{"compound": "Pb3HgSe3Te", "space_group": "R3m", "method": "MACE-MPA-0 (machine-learned potential)", "volume per atom [A^3/atom]": 29.7}